Simulation summary

1. Mo2CrIr5 in Amm2: r²SCAN electronic DOS in a window of about ±0.4 eV centered on the Fermi energy 0.655 states/eV per atom
2. SnZn₅Y₆ in Immm, neutral Y vacancy (next to 2 Sn, 6 Y and 6 Zn), calculated in a cell of 24 atoms: LDA electronic DOS in a window of about ±0.4 eV centered on the Fermi energy 0.833 states/eV per atom
3. In₂Sr₆NF in Fm3̄m: r²SCAN (remark: doubtful) electronic DOS in a window of about ±0.4 eV centered on the Fermi energy 0.613 states/eV per atom
4. Ti2GaN in P63/mmc, Ag substituting for Ti, 1 in 16: HSE06 electronic DOS in a window of about ±0.4 eV centered on the Fermi energy 0.283 states/eV per atom
5. Al₆PtRh₅ in Cmmm, neutral Rh vacancy (site 3 of 3), calculated in a cell of 36 atoms: vdW-DF electronic DOS in a window of about ±0.4 eV centered on the Fermi energy 0.319 states/eV per atom
6. rock salt HfN: MN12-L electronic DOS in a window of about ±0.4 eV centered on the Fermi energy 0.299 states/eV per atom
7. Cu2SnSeTe2 in Cmc21: WC electronic DOS in a window of about ±0.4 eV centered on the Fermi energy 0.330 states/eV per atom
8. Co₃RhLa₂As₄ in C222: r²SCAN electronic DOS in a window of about ±0.4 eV centered on the Fermi energy 0.554 states/eV per atom, spin polarization near the Fermi level -1.85 %, maximum spin magnetic moment on a single atom 1.405 μ_B
9. Ag₅La in F4̄3m, neutral La on the Ag site (16-fold site), calculated in a cell of 24 atoms: HISS electronic DOS in a window of about ±0.4 eV centered on the Fermi energy 0.457 states/eV per atom
10. BiIn₃Au₁₂ in Amm2, neutral In vacancy (site 2 of 2), calculated in a cell of 32 atoms: SCAN+rVV10 electronic DOS in a window of about ±0.4 eV centered on the Fermi energy 0.288 states/eV per atom
11. ScYB₄ in P6/mmm, Hf on the Y site, substituted fraction x = 1/9: r²SCAN electronic DOS in a window of about ±0.4 eV centered on the Fermi energy 0.279 states/eV per atom
12. Al₄PtCo₂ in C2/m: r2SCAN+rVV10 electronic DOS in a window of about ±0.4 eV centered on the Fermi energy 0.398 states/eV per atom